r2SCAN + SOC gives Au2Ba5O8 [I4/mmm] a Seebeck coefficient α at 900 K without doping of -645 μV K⁻¹.
DFT (r2SCAN) predicts that BeMgS2 [I-42d] (temperature: 300 K) has a cubic anharmonic force as a percentage of the harmonic force at classical thermal displacements of 18, a percentage of the inverse lifetime of heat-carrying phonons due to four-phonon collisions of 5 and a tunnelling contribution as a percentage of thermal conductivity of 1.